r²SCAN gives an interstitial O2 molecule in 2:1:2 amorphous In-Ga-Zn oxide (ratio In:Ga:Zn) (remark: a learned potential made the glass; not checked against measurements, and a related check on crystals missed) a standard deviation of the (0/-1) charge transition level across sites adjacent to voids of 0.20 eV and a standard deviation of the (-1/-2) charge transition level across sites adjacent to voids of 0.34 eV.